We ran HISS on rock-salt InAs ((001)-plane biaxial strain: +2%, cell clamped out of plane) and found that its frequency of the lowest Γ-point optical mode (negative values denote imaginary frequencies) is 70.16 cm⁻¹. We ran PET-MAD-S 1.6 (machine-learned potential) on tetragonal Ti-Pd compound Ti$_{8}$Pd [I4/mmm] and found that its frequency of the lowest Γ-point optical mode (negative values denote imaginary frequencies) is -113.0 cm⁻¹. We ran r²SCAN+D3(BJ)-ATM on monoclinic Cs$_{2}$HOCl [P2$_{1}$/m] and found that its frequency of the lowest Γ-point optical mode (negative values denote imaginary frequencies) is 28.77 cm⁻¹, its mean clamped-ion dielectric constant is 2.509 and its long-wavelength refractive index n$_{∞}$ averaged over polarisation directions is 1.584. When 211 MAX phase Ta$_{2}$AlC ((10$\bar{1}$0) biaxial strain, ε = -1.2%) is calculated with HSE06 hybrid DFT, the frequency of the lowest Γ-point optical mode (negative values denote imaginary frequencies) is 68.56 cm⁻¹. When trigonal indium gallium arsenide (InGa$_{5}$As$_{6}$) [P31m] (uniaxial strain ε = -3% along [11$\bar{2}$0]) is calculated with GFN1-xTB (tight binding), the frequency of the lowest Γ-point optical mode (negative values denote imaginary frequencies) is 38.39 cm⁻¹. When Zn2Hg4Se5Te [P3m1] is calculated with PET-MAD-S 1.6 (machine-learned potential), the frequency of the lowest Γ-point optical mode (negative values denote imaginary frequencies) is 17.86 cm⁻¹. When tetragonal Ti-Ni-Pd compound TiNiPd$_{2}$ [P4/mmm] (under 3 GPa pressure) is calculated with PET-OMat-S (machine-learned potential), the frequency of the lowest Γ-point optical mode (negative values denote imaginary frequencies) is 128.5 cm⁻¹. We ran r2SCAN meta-GGA on orthorhombic ordered In$_{0.6}$Al$_{0.4}$P$_{0.6}$As$_{0.4}$ [Imm2] (fixed In$_{3}$Ga$_{2}$P$_{3}$As$_{2}$ cell) and found that its frequency of the lowest Γ-point optical mode (negative values denote imaginary frequencies) is 53.62 cm⁻¹. When tetragonal V-Co compound V$_{2}$Co$_{3}$ [I4/mmm] is calculated with DFT (PBEsol), the frequency of the lowest Γ-point optical mode (negative values denote imaginary frequencies) is 101.4 cm⁻¹. When cubic magnesium zinc silicide (MgZnSi) [F$\bar{4}$3m] is calculated with GAM, the frequency of the lowest Γ-point optical mode (negative values denote imaginary frequencies) is 235.0 cm⁻¹. We ran DFT-LDA on tetragonal RbCl$_{2}$F [P4/mmm] (uniaxial strain ε = +0.5% along [100]) and found that its frequency of the lowest Γ-point optical mode (negative values denote imaginary frequencies) is 46.81 cm⁻¹. We ran MACE-MPA-0+D3(BJ) (machine-learned potential) on orthorhombic In$_{2}$BP$_{3}$ [Imm2] and found that its frequency of the lowest Γ-point optical mode (negative values denote imaginary frequencies) is 59.25 cm⁻¹. When CrPt3 [Pm-3m] (on the lattice of CrAu3) is calculated with r2SCAN meta-GGA, the frequency of the lowest Γ-point optical mode (negative values denote imaginary frequencies) is 79.18 cm⁻¹. We ran DFT (PBEsol) on monoclinic InSbV$_{2}$O$_{8}$ [P2] and found that its frequency of the lowest Γ-point optical mode (negative values denote imaginary frequencies) is 25.21 cm⁻¹, its mean clamped-ion dielectric constant is 3.700 and its long-wavelength refractive index n$_{∞}$ averaged over polarisation directions is 1.923. We ran DFT (PBEsol) on Cd2HgSe3 [P3m1] and found that its frequency of the lowest Γ-point optical mode (negative values denote imaginary frequencies) is 23.87 cm⁻¹, its directionally averaged lattice thermal conductivity κ$_{L}$ at 300 K is 2.141 W/(m·K), its lattice contribution to the thermal conductivity normal to the c axis at 300 K is 2.307 W/(m·K) and its isotopically pure lattice thermal conductivity κ$_{pure}$ at 300 K, averaged over x, y and z is 2.163 W/(m·K). When tetragonal La-Ag-Zn-Ga compound LaAgZnGa$_{2}$ [I$\bar{4}$m2] is calculated with HSEsol, the frequency of the lowest Γ-point optical mode (negative values denote imaginary frequencies) is 63.45 cm⁻¹. When monoclinic zinc cadmium tin oxide (ZnCdSn$_{3}$O$_{8}$) [Cm] (uniaxial strain ε = +1% along [010]) is calculated with r2SCAN meta-GGA, the frequency of the lowest Γ-point optical mode (negative values denote imaginary frequencies) is 98.99 cm⁻¹, the mean clamped-ion dielectric constant is 3.969 and the long-wavelength refractive index n$_{∞}$ averaged over polarisation directions is 1.992. We ran DFT (PBEsol) on orthorhombic ordered InAs$_{0.4}$Sb$_{0.6}$ [Imm2] ((001) biaxial strain, ε = -4.5%) and found that its frequency of the lowest Γ-point optical mode (negative values denote imaginary frequencies) is 26.67 cm⁻¹. When GeO2 [I4/m] is calculated with r2SCAN meta-GGA, the frequency of the lowest Γ-point optical mode (negative values denote imaginary frequencies) is 142.3 cm⁻¹. When trigonal ordered CaAuAs$_{0.5}$P$_{0.5}$ [P3m1] is calculated with r2SCAN meta-GGA (remark: doubtful), the frequency of the lowest Γ-point optical mode (negative values denote imaginary frequencies) is 36.61 cm⁻¹. When trigonal Co-Fe compound Co$_{2}$Fe$_{7}$ [P$\bar{3}$1m] is calculated with r2SCAN meta-GGA (remark: doubtful: the cells may be in different spin or electronic states, so their differences needn't come from the stated change), the frequency of the lowest Γ-point optical mode (negative values denote imaginary frequencies) is 150.9 cm⁻¹. We ran rev-vdW-DF2 on monoclinic AsSeI [P2$_{1}$/m] and found that its frequency of the lowest Γ-point optical mode (negative values denote imaginary frequencies) is 62.48 cm⁻¹. We ran MACE-MPA-0 (machine-learned potential) on tetragonal V-Mn-Zn compound VMnZn [I4mm] and found that its frequency of the lowest Γ-point optical mode (negative values denote imaginary frequencies) is 142.2 cm⁻¹. We ran r2SCAN meta-GGA on trigonal lanthanum titanium tantalum oxide (LaTiTaO$_{6}$) [P$\bar{3}$1c] ((0001) biaxial strain, ε = +1%) and found that its frequency of the lowest Γ-point optical mode (negative values denote imaginary frequencies) is -25.29 cm⁻¹, its mean clamped-ion dielectric constant is 4.564, its long-wavelength refractive index n$_{∞}$ averaged over polarisation directions is 2.136 and its optical anisotropy Δn (n$_{e}$ − n$_{o}$) is -0.229. When orthorhombic W-Ni compound WNi$_{2}$ [Cmcm] is calculated with HSE06 hybrid DFT, the frequency of the lowest Γ-point optical mode (negative values denote imaginary frequencies) is 123.4 cm⁻¹. When MgZr2Ge [P4/mmm] is calculated with SG4, the frequency of the lowest Γ-point optical mode (negative values denote imaginary frequencies) is 139.4 cm⁻¹. We ran r2SCAN meta-GGA on tetragonal GdCuOSe [P4/nmm] (uniaxial strain ε = +1.5% along [100]) and found that its frequency of the lowest Γ-point optical mode (negative values denote imaginary frequencies) is 52.20 cm⁻¹. We ran r2SCAN meta-GGA on monoclinic Pt-Ag compound Pt$_{2}$Ag$_{5}$ [C2/m] and found that its frequency of the lowest Γ-point optical mode (negative values denote imaginary frequencies) is 80.64 cm⁻¹. When tetragonal francium zinc fluoride (Fr$_{2}$ZnF$_{5}$) [P4/mmm] (uniaxial strain ε = -1% along [110]) is calculated with r2SCAN meta-GGA, the frequency of the lowest Γ-point optical mode (negative values denote imaginary frequencies) is 43.73 cm⁻¹. When Ti3Ge [Pm-3m] is calculated with PET-MAD-S 1.6 (machine-learned potential), the frequency of the lowest Γ-point optical mode (negative values denote imaginary frequencies) is 184.2 cm⁻¹. We ran DFT (PBEsol) on rhombohedral strontium silver selenide (SrAg$_{2}$Se$_{2}$) [R$\bar{3}$m] and found that its frequency of the lowest Γ-point optical mode (negative values denote imaginary frequencies) is 66.11 cm⁻¹. We ran HISS on orthorhombic ordered Si$_{0.5}$Ge$_{0.125}$Sn$_{0.375}$ [Pmm2] and found that its frequency of the lowest Γ-point optical mode (negative values denote imaginary frequencies) is 75.43 cm⁻¹.